Calculated properties

Calculations on a sheet of BiSb5Se6Te3 (Cm, #8) (N = 2 layers) with r2SCAN+D3(BJ) yield an average nearest-neighbor distance of 2.860 Å, an out-of-plane distance between the outermost atoms of 17.09 Å and a mean interlayer d-spacing of 9.906 Å.
With r2SCAN+rVV10, we obtain for MgTaNi2 (P4/mmm) a mean atomic volume of 14.7 Å3/atom.
With DFT (PBEsol), we obtain for Na3AgAu2C6 (C2/m) a formation energy of 0.37 eV atom⁻¹.
Calculations on the (10-10) surface of Ta2AlC MAX phase (P63/mmc) (8.0 Å film) with HSEsol+SOC yield a DOS within ~0.2 eV of EF of 0.387 states/eV per atom.
With DFT (r2SCAN), we obtain for AgCuZn2 (I-4m2) an a-axis lattice constant of 3.724 Å and a c lattice constant of 8.112 Å.
Calculations on a (11-20)-oriented surface of HgZn2Se2Te (P3m1, #156) (8.4 Å slab) with HISS yield a calculated Eg^dir of 2.331 eV.
With mBEEF, we obtain for Zr2Si (dizirconium silicide) (I4/mcm, #140) a DOS within ~0.4 eV of EF of 0.555 states/eV per atom.
Calculations on a neutral calcium-site vacancy (VCa) in CaB2S4 (Cc, #9) (42-atom simulation cell) with DFT (PBEsol) (remark: doubtful) yield a largest on-site spin moment of 0.109 μ_B.